Task: estimate the DFT-r2SCAN result for Te on the P site (Te_{P}) (site 4 of 6) in P3Ru [No. 2] (1 in every 36 substituted).
Answer: lattice constant a 5.925 Å, lattice parameter b 5.983 Å, cell length c 8.166 Å, doped-site bond distance d_avg, averaged over the 4 nearest neighbours 2.460 Å and relative change in volume per atom 1.880 %

Q: What does DFT-PBEsol give for a neutral O vacancy (V_{O}) (site 4 of 7) in BaCuO7P2 [No. 2] (relative to the pure elements, supercell of 44 atoms)?
A: The E_form is 4.03 eV.

Task: estimate the DFT-HSE06 result for the (110) surface of MnCu2Ga [Fm-3m] (8.3 Å film).
Answer: net magnetic moment μ 1.09 Bohr magnetons per atom

Task: estimate the DFT-r2SCAN result for AsCs2Tl(010) [No. 38] (8.4 Å thick film).
Answer: conduction band minimum below the vacuum level 2.23 eV

Task: estimate the DFT-PBEsol result for AuCu5Sn4 [P1].
Answer: density of states within about 0.4 eV of the Fermi energy 0.313 states/eV per atom

Q: What does HSEsol give for a neutral W antisite on the Ta site (W_{Ta}) in ordered Ta0.5Nb0.5W3 [No. 65] (32 atoms/cell)?
A: The density of states within about 0.4 eV of the Fermi energy is 0.326 states/eV per atom.

Task: estimate the DFT-HSE06 result for Na on the Si site (Na_{Si}) in zinc orthosilicate-II (1 in every 6 substituted).
Answer: calculated widest DOS gap near the Fermi level EF 2.108 eV, calculated energy gap between occupied and unoccupied states 0.000 eV, net magnetic moment of the simulation cell (spin only) 3 μB and maximum atom-resolved spin moment 0.621 μB
Experiment gives undoped Zn2SiO4 (willemite, R-3) a band gap of 5.4 eV.

Q: What does DFT-HSE06 give for ordered Cd0.2Hg0.8Se0.3S0.5Te0.2 [No. 5] (remark: doubtful: it includes the strain energy of another functional's geometry)?
A: The alloy formation enthalpy from the I-4m2 parent compounds CdHg4Se4Te and CdHg4S4Te is 10.07 meV/atom.

Q: What does DFT-HSE06 give for Zn substituting for Au in Pt2Au2Cu3 [P-1] (1 in 8)?
A: The substitution energy is -0.90 eV.

Q: What does MACE-MPA-0 (machine-learned potential) give for AlSc2Zn3 [No. 194]?
A: The formation enthalpy is -0.39 eV per atom.

Q: What does HISS give for AgBa5Zn4(110) [No. 123] (11.3 Å thick film) (remark: doubtful: it includes the strain energy of another functional's geometry)?
A: The γ_surf is 0.42 J/m2.

Q: What does DFT-PBEsol give for O3VZn(010) [No. 63] (10.2 Å thick film)?
A: The net magnetic moment μ is 0.20 Bohr magnetons per atom.

Task: estimate the PET-OMat-S+D3(BJ) (machine-learned potential) result for a neutral Se vacancy (site 1 of 2) in Ga2SSe2 [Cc] (30-atom cell, from the pure elements).
Answer: E_form 2.65 eV

Q: What does DFT-PBEsol give for F on the O site (F_{O}) (5-fold site) in Ruddlesden–Popper Li2O7SrTa2 [No. 139] (1 in every 14 substituted) (remark: doubtful)?
A: The net magnetic moment of the simulation cell (spin only) is 0.246 μB and the maximum atom-resolved spin moment is 0.038 μB.

Q: What does DFT-PBEsol give for Te on the Se site (Te_{Se}) in a sheet of I2Mg2Se (1 in every 9 substituted)?
A: The conduction band minimum below the vacuum level is 3.57 eV.

Task: estimate the WC result for Ga2SeY2(11-20) [No. 166] (8.2 Å thick film).
Answer: electron work function 3.71 eV

Task: estimate the AM05 result for C on the B site (C_{B}) in AlB2-type scandium diboride [No. 191] (1 in every 16 substituted).
Answer: density of states within about 0.4 eV of the Fermi energy 0.299 states/eV per atom

Task: estimate the rev-vdW-DF2 result for Zn on the Ga site (Zn_{Ga}) (site 2 of 3) in Ga4IrLa2Pt3 [No. 21] (1 in every 12 substituted) (remark: doubtful: it includes the strain energy of another functional's geometry).
Answer: substitution energy 0.43 eV

Q: What does rVV10 give for Sr3IrO6 [P21/c] (remark: not the ground state)?
A: The maximum atom-resolved spin moment is 1.579 μB.

Q: What does r2SCAN+D3(BJ) give for As on the Te site (As_{Te}) (site 5 of 5) in Se5SnTe5Zr4 [No. 156] (1 in every 15 substituted)?
A: The substitution energy is 1.29 eV.

Q: What does DFT-HSE06 give for BaCd2 [No. 74]?
A: The density of states within about 0.4 eV of the Fermi energy is 0.679 states/eV per atom.

Task: estimate the r2SCAN+SOC result for the (101) surface of ScGe (scandium monogermanide) [No. 141] (7.6 Å thick film).
Answer: density of states within about 0.2 eV of the Fermi energy 0.609 states/eV per atom

Q: What does DFT-PBEsol give for Pt4Ta3(110) [No. 139] (4.7 Å thick film) (remark: doubtful)?
A: The density of states within about 0.2 eV of the Fermi energy is 0.665 states/eV per atom.

Task: estimate the DFT-r2SCAN result for Ag4Ca5Zn(110) [No. 123] (10.3 Å thick film).
Answer: density of states within about 0.2 eV of the Fermi energy 0.752 states/eV per atom

Q: What does DFT (LDA) give for a neutral W antisite on the Te site (W_{Te}) (site 1 of 4) in ordered W0.25Mo0.75STe [No. 8] (relative to the pure elements, supercell of 24 atoms) (remark: doubtful: it includes the strain energy of another functional's geometry)?
A: The E_form is 4.74 eV.

Task: estimate the DFT-PBEsol result for Te on the Cd site (Te_{Cd}) in rock-salt cadmium monoxide (x_Te = 6.25%).
Answer: density of states within about 0.4 eV of the Fermi energy 0.071 states/eV per atom

Q: What does DFT-HSE06 give for Sc on the Mg site (Sc_{Mg}) in magnesium metasilicate post-perovskite [No. 63] (1 in every 6 substituted)?
A: The substitution energy is 0.41 eV.

Q: What does DFT-r2SCAN give for neutral interstitial Ba (Ba_{i}) in Au3Ba2BiSn4 [No. 115] (30 atoms/cell) (remark: doubtful: a reported test of magnetic order or of stability may not show what is said of it)?
A: The maximum host-atom displacement is 3.213 Å.

Q: What does DFT-r2SCAN give for ordered AlP0.2As0.2Sb0.6(11-20) [No. 160] (8.4 Å thick film)?
A: The conduction band minimum below the vacuum level is 4.12 eV.

Q: What does DFT-r2SCAN give for a neutral Hf vacancy (V_{Hf}) in ordered Hf0.5Ti0.5Ir2Zn [No. 123] (relative to the pure elements, supercell of 32 atoms)?
A: The E_form is 5.35 eV.

Task: estimate the DFT-HSE06 result for a neutral La antisite on the Ca site (La_{Ca}) in CaLa3Te4 [No. 194] (64 atoms/cell).
Answer: density of states within about 0.4 eV of the Fermi energy 0.499 states/eV per atom

Q: What does r2SCAN+SOC give for N on the B site (N_{B}) (site 2 of 3) in B4FeHf [No. 65] (1 in every 16 substituted)?
A: The density of states within about 0.4 eV of the Fermi energy is 0.348 states/eV per atom.